## initially bare tetragonal SrTiO3(001), TiO2-ended, after replacing 2.5 O per nm² by S, 1.21 nm^2 surface supercell
HSE06//r²SCAN+rVV10 results
remark: a rebuilt layer, which a real surface needn't reach
shift of the vacuum level from the unmodified surface, relative to the potential deep in the slab: -0.10 eV

## initially unpassivated, dimerized germanium (100) in the buckled p(2×2) structure, after adsorbing 4.7 iodine atoms per nm², 1.28 nm^2 surface supercell
HSE06//r²SCAN+rVV10 results
remark: r2SCAN+rVV10 missed its lab check on level shifts
shift of the vacuum level from the unmodified surface, relative to the potential deep in the slab: 0.71 eV

## GaN(0001) surface precovered with 3/4 ML NH2 and 1/4 ML NH3 atop Ga, with 3.8 HF per nm² then adsorbed, 1.05 nm^2 surface supercell
RPBE//r²SCAN+rVV10 results
remark: the polar slab has an unscreened field
shift of the vacuum level from the unmodified surface, relative to the potential deep in the slab: 0.24 eV

## initially bare monoclinic WO3(001), after adsorbing 2.8 HCl per nm², 1.08 nm² cell
rev-vdW-DF2//r²SCAN+rVV10 results
shift of the vacuum level from the unmodified surface, relative to the potential deep in the slab: 0.10 eV

## initially bare α-Al2O3(1-102), after replacing 8.2 O per nm² by S, 1.22 nm^2 surface supercell
rev-vdW-DF2//r²SCAN+rVV10 results
remark: a rebuilt layer, which a real surface needn't reach
shift of the vacuum level from the unmodified surface, relative to the potential deep in the slab: 1.99 eV

## initially bare Si(111), with adatoms and rest atoms (2×2), after adsorbing 0.7 HF per nm², 1.53 nm² cell
HSE06//r²SCAN+rVV10 results
remark: a rebuilt layer, which a real surface needn't reach; r2SCAN+rVV10 missed its lab check on level shifts
shift of the vacuum level from the unmodified surface, relative to the potential deep in the slab: 0.09 eV

## 4H polytype SiC(11-20), adsorbed H coverage 22.4 nm⁻² on the initially clean surface, 1.07 nm^2 surface supercell
rev-vdW-DF2//r²SCAN+rVV10 results
remark: a rebuilt layer, which a real surface needn't reach; r2SCAN+rVV10 missed its lab check on level shifts
shift of the vacuum level from the unmodified surface, relative to the potential deep in the slab: -0.80 eV